BeCdO$_2$ [I$\bar{4}$2d, no. 122], at a pressure of 3 GPa
functional: r²SCAN+D3(BJ)-ATM
remark: without LO-TO splitting
maximum zone-center phonon frequency (no LO-TO splitting): 733 cm^-1